Simulation summary

Crystal; Space group; System; Functional; Remark; Substitution energy [eV]
AgYCs2Cl6; #225; substitutional Cu impurity at the Ag site, 1-in-4 replacement; DFT-LDA; doubtful: it includes the strain energy of another functional's geometry; 0.3
La3Si2; P4/mbm; Bi substituting for Si, 1 in 12; DFT (PBEsol); -; -0.2
Pt3NaB; #191; substitutional Ga impurity at the Pt site, 1-in-18 replacement; DFT (PBEsol); -; 0.2
Ba5Si3; #130; substitutional Ga impurity at the Si site (next to 1 Si), 1-in-12 replacement; r2SCAN+SOC; doubtful: it includes the strain energy of another functional's geometry; 0.4
ordered Zr0.5Ti0.5O2; #119; substitutional Nb impurity at the Ti site, (001)-oriented, in-plane biaxial strain of -1%, 1 of 5 sites doped; PET-OMat-S+D3(BJ) (machine-learned potential); -; 1.7
AlIn2As3; #156; substitutional Se impurity at the As site (site 5 of 6), 1-in-24 replacement; PBE+D3; doubtful: it includes the strain energy of another functional's geometry; -0.2
WHfO4; #65; substitutional In impurity at the W site, 1-in-4 replacement; WC; doubtful: it includes the strain energy of another functional's geometry; -1.3
MoTaS3Te; #156; substitutional vanadium impurity at the Ta site, 1-in-4 replacement; r2SCAN+D3(BJ)-ATM; doubtful; 0.4